DFT results

Task: estimate the HSE06 result for interstitial Ag in alpha-GeSe (Pnma).
Answer: d_min(Ag–Ge), q = +1 2.47 angstrom and d_min(Ag–Ge), q = -1 2.48 angstrom